Computed values

* YSc2H3I6 [Cm]: r2SCAN+D3(BJ) mass density 5.286 g/cc, avg. NN distance rNN 2.571 Å, lattice constant a 6.689 Å, cell length b 11.59 Å, c 7.963 Å, β angle of the conventional unit cell 106.2 deg
* Rb2PdF2Cl2 [Pmm2], neutral Cl self-interstitial, relative to the pure elements, supercell of 28 atoms: PBEsol E_f 0.6 eV